First-principles data

- (010) Rb$_{2}$Cr$_{2}$O$_{7}$ surface (C2/c), NM calculation: r2SCAN specific surface energy 0.2 J m⁻²
- CuHg2GaS4 (I-42m), (001) surface: r2SCAN specific surface energy 0.3 J m⁻²
- (101) Sc$_{2}$GaP surface (Cmcm): r²SCAN+rVV10 specific surface energy 1.2 J m⁻²
- (001) Hf$_{3}$Al$_{2}$ surface (P4$_{2}$/mnm): r2SCAN specific surface energy 2.1 J m⁻²
- CaMgF4 (Cmc21), (010) surface: r²SCAN+rVV10 specific surface energy 0.7 J m⁻²
- (10$\bar{1}$3) AlHf$_{4}$N$_{3}$ surface (P6$_{3}$/mmc): r2SCAN specific surface energy 2.2 J m⁻²
- (411) Nb$_{5}$Ga$_{3}$ surface (I4/mcm): r2SCAN specific surface energy 2.3 J m⁻²
- (0001) NiAsO$_{3}$ surface (P$\bar{3}$1m): r²SCAN+U specific surface energy 0.6 J m⁻²
- Tl2MoF5 (C2/c), (310) surface: r²SCAN+U specific surface energy 0.2 J m⁻²
- As2Se5 (Fdd2), (100) surface: r²SCAN+rVV10 specific surface energy 0.3 J m⁻²
- (010) Ag$_{2}$CdSiSe$_{2}$S$_{2}$ surface (Pc): r2SCAN specific surface energy 0.2 J m⁻²
- (0001) Hf$_{6}$O surface (R$\bar{3}$): r2SCAN specific surface energy 1.8 J m⁻²
- gamma-nitrogen (N), (100) facet: r²SCAN+rVV10 specific surface energy 0.0 J m⁻²
- (510) AgZnGaTe$_{3}$ surface (C222$_{1}$): r²SCAN+rVV10 specific surface energy 0.5 J m⁻²
- (10$\bar{1}$0) Hf$_{4}$GaC$_{2}$ surface (P6$_{3}$/mmc): r2SCAN specific surface energy 2.2 J m⁻²
- (0001) GdZnGa surface (P6$_{3}$/mmc): r2SCAN specific surface energy 1.2 J m⁻²
- (10$\bar{1}$) Sc$_{2}$TiN$_{3}$ surface (C2/m): r2SCAN specific surface energy 1.4 J m⁻²
- (01$\bar{1}$5) CdAlSbSe surface (R3m): r²SCAN+rVV10 (remark: may be polar) specific surface energy 0.8 J m⁻²
- (001) Ta$_{2}$NbSe$_{2}$S$_{4}$ surface (Cm): r²SCAN+rVV10 specific surface energy 0.2 J m⁻²
- (301) Ta$_{3}$Be$_{2}$ surface (P4/mbm): r2SCAN specific surface energy 3.2 J m⁻²
- (011) SrCu$_{5}$Al$_{7}$ surface (Imm2): r2SCAN specific surface energy 1.2 J m⁻²
- (21$\bar{1}$) BaTi$_{6}$O$_{13}$ surface (P$\bar{1}$): r2SCAN specific surface energy 0.9 J m⁻²
- (021) BeSiSbP surface (Cc): r2SCAN (remark: may be polar) specific surface energy 1.0 J m⁻²
- tapiolite-(Mn) (MnTa$_{2}$O$_{6}$), (100) facet: r²SCAN+U specific surface energy 1.1 J m⁻²